DFT results

At the r2SCAN meta-GGA level, YBi2O4Br (P4/mmm) (remark: no self-trapped carrier was found) shows an energy gain on self-trapping of an excess electron of 0.00 eV.
According to r2SCAN meta-GGA, the (100) face of Sc-Os-Al compound Sc6Os7Al16 (Fm-3m, cubic) (remark: on the second side of (100), C next to Os and Sc, H to Os) has a dissociative adsorption barrier of gas-phase CH4 (r2SCAN) of 0.544 eV, an E_a(CH4* dissociation, r2SCAN) of 0.75 eV and a CH4 dissociation TS energy (r2SCAN) of 0.54 eV.
According to G₀W₀@r²SCAN, K2Ni2TeO6 (C2/m, monoclinic) (start: r²SCAN) has a QP gap E_g from r2SCAN-based G0W0 of 4.04 eV, a smallest same-spin direct gap from G0W0 on top of r²SCAN of 4.05 eV, a CBM spin splitting (G0W0, r²SCAN starting point) of 0.00 eV and an exchange splitting of the valence band maximum from G₀W₀ on top of r²SCAN of 0.00 eV.
According to r²SCAN+rVV10, the (010) face of Cs2Sb3Te6 (C2/m, monoclinic) has an E_surf of 0.19 J/m^2.
At the rev-vdW-DF2 level, lithium hafnium selenide (LiHf3Se6) (P-3m1, trigonal) shows an average volume per atom of 22.6 Å3/atom.
According to r2SCAN meta-GGA, the (20-21) face of Al4SiC4 (P6_3mc, hexagonal) (remark: may be polar) has an E_surf of 2.07 J/m^2.
According to r2SCAN meta-GGA, the (110) face of Y-Pd-Ag compound YPdAg2 (I4/mmm, tetragonal) has an E_surf of 1.28 J/m^2.
According to r2SCAN meta-GGA, calcium magnesium copper phosphide (Ca3Mg2Cu2P4) (P-3m1, trigonal) has a bulk modulus of 71 GPa.
According to r2SCAN meta-GGA, the (110) face of In2Se2S (I4_1md, tetragonal) has an adsorption energy of intact CH4 (r²SCAN) of -0.11 eV.
According to HSE06 hybrid DFT, indium vanadium oxide (In3VO6) (R-3, rhombohedral) has a theoretical bandgap of 1.73 eV.
At the r2SCAN meta-GGA level, the Mg-Mn-Pt-Sn compound Mg32MnPt16Sn15 (Fmm2, orthorhombic) shows a heat of formation of -0.60 eV per atom.
According to r2SCAN meta-GGA, Y8Sc23VO48 (P2) has a modulus of elasticity in shear of 79 GPa and a Young's modulus of 207 GPa.
According to evGW0 from r²SCAN, ordered RuSe0.5S1.5 (P2_1, monoclinic) has a lowest direct quasiparticle bandgap at the evGW₀ level of 1.15 eV.
At the a learned potential, on slabs that it relaxed and DFT didn't level, manganese gallium oxide (Mn3Ga2O8) (C2/m, monoclinic) shows an area-weighted surface energy of the Wulff shape (MLIP-relaxed slabs, no DFT relaxation) of 1.13 J/m^2, a surface area share of the dominant form in the equilibrium morphology (slabs relaxed by ML potential, not DFT) of 34 %, a Wulff shape flatness (MLIP-relaxed slabs, no DFT relaxation) of 1.463, a Wulff shape elongation (MLIP-relaxed slabs, no DFT relaxation) of 1.38 and an equilibrium morphology sphericity (slabs optimised by ML potential, not by DFT) of 0.87.
According to r2SCAN meta-GGA, the (001) surface of Nb15CoB16 (Cmm2) has an E_surf of 3.01 J/m^2.
At the r²SCAN+rVV10 level, GdHCl2 (P2_1/m, monoclinic) shows a bulk modulus of 24 GPa.
At the r²SCAN+U level, lithium yttrium molybdenum oxide (LiY5Mo2O12) (Cm, monoclinic) shows a surface oxygen vacancy formation energy of 4.00 eV.
At the r2SCAN meta-GGA level, the (100) surface of MgHf2Ni9 (P4/mmm) shows an E_surf of 2.35 J/m^2.
According to PBE0, Y15FeO16(O2)8 (Cm) has a theoretical bandgap of 4.54 eV.
At the r2SCAN meta-GGA level, the (010) face of magnesium zinc sulfide (Mg2ZnS3) (Fdd2, orthorhombic) shows an E_surf of 0.60 J/m^2.
At the r²SCAN+rVV10 level, the Ni-Bi compound NiBi2 (C2/m, monoclinic) shows a magnetic moment per atom of 0.00 Bohr magnetons per atom.
According to r²SCAN+U, gallium chromium oxide (GaCrO3) (R-3, rhombohedral) has a modulus of elasticity in shear of 108 GPa and a Young's modulus of 280 GPa.
At the r2SCAN meta-GGA level, the copper interstitial in Sc3GeN2 (P6_3/mmc, hexagonal) shows an interstitial copper binding energy of -0.89 eV, a relaxation volume Ω_rel of an interstitial copper atom of 9.9 Å3 and a ΔM_tot of the cell on adding one Cu atom of 0.00 Bohr magnetons.
At the r2SCAN meta-GGA level, In at infinite dilution in manganese cobalt germanide (MnCoGe4) (I4/m, tetragonal) shows a solution energy of In relative to its pure element of 0.07 eV, a heat of solution of indium at its solubility limit of 0.07 eV and a lattice volume change per dissolved indium atom of 7.1 Å3.
At the r²SCAN+D4 level, silver tetrachloroaurate (AgAuCl4) (C2/c, monoclinic) shows a magnetic moment per atom of 0.00 Bohr magnetons per atom.
According to HSE06 hybrid DFT, ordered In0.875Al0.125Sb (F-43m, cubic) has a HSE06 hole complexity factor of 1.8, a HSE06 hole effective mass along the lightest direction of 0.36 m_0, a largest principal hole effective mass (HSE06) of 0.36 m_0, a smallest HSE06-calculated vertical energy distance from the hole band to the next band near the VB edge of 0.00 eV, an assured p-type complexity factor at the HSE06 level of 1.8 and an assured m*_DOS,h (HSE06) of 0.53 m_0.
According to HSE06 hybrid DFT, gold tin phosphide (Au3SnP7) (P2_1/m, monoclinic) has a theoretical bandgap of 0.45 eV.
At the r2SCAN meta-GGA level, the (211) face of zirconium indium nitride (Zr3InN) (Pm-3m, cubic) shows an E_surf of 1.73 J/m^2.
According to HSE06 hybrid DFT, PbBi2Po2S2 (R-3m, rhombohedral) has a theoretical minimum direct band gap of 0.52 eV and a theoretical E_gap with SO coupling of 0.08 eV.
At the RPBE level, the (100) face of Hf-Mo-Al compound HfMoAl (Amm2, orthorhombic) shows a RPBE E_ad(CO) of -2.085 eV.
According to r2SCAN meta-GGA, ordered K0.5Na0.5Cl (R-3m, rhombohedral) has a modulus of elasticity in shear of 13 GPa and a Young's modulus of 32 GPa.
At the HSE06 hybrid DFT level, KAsSe2 (Cc, monoclinic) shows a theoretical minimum direct band gap of 2.39 eV.